First-principles data

r2SCAN predicts that SrAu<sub>2</sub>Al<sub>5</sub> in Immm, no. 71 has a mean Sr Bader volume of 18.8 Å³, a mean Au Bader volume of 37.0 Å³ and a mean Al Bader volume of 12.7 Å³.
r2SCAN gives Ta<sub>2</sub>Mo<sub>4</sub>Ga<sub>3</sub>C<sub>3</sub> in C2/c, no. 15 a mean Ta Bader volume of 13.4 Å³, a mean Mo Bader volume of 14.0 Å³, a mean Ga Bader volume of 17.0 Å³ and a mean C Bader volume of 9.7 Å³.